thermal ALD cycle Mo(C6H6)2/purge/1,3-cyclohexadiene/purge for Mo growth on Mo(110), doses: 10 Pa for 2 s then 100 Pa for 10 s, with 5 s purges, chd: 1,3-cyclohexadiene by a mean-field microkinetic model on RPBE//rev-vdW-DF2 (worse than guessing on published processes) (remark: this model missed its lab check; the model has no sink for the precursor's carbon, so any that stays limits growth; unlimited, CVD-like growth from an endless supply of gas, with solid Mo2C favoured) -> net number of Mo atoms deposited per unit area per cycle at 100 °C 3.5 atoms/nm²